Computed values

protolytic cleavage of a ligand from InF3 by HN(CH3)2 yielding In(N(CH3)2)F2 and HF in the gas phase by ωB97X-D3(BJ) => ΔS_r(T = 298 K, P = 1 bar) -14.0 J/(mol K), ΔZPE_rxn -9.0 kJ/mol
gas-phase formation of Ta(OH)3F2 and HF from Ta(OH)2F3 and H2O by protonolysis by ωB97X-D3(BJ) => ΔS_r(T = 298 K, P = 1 bar) -9.4 J/(mol K), ΔZPE_rxn -0.8 kJ/mol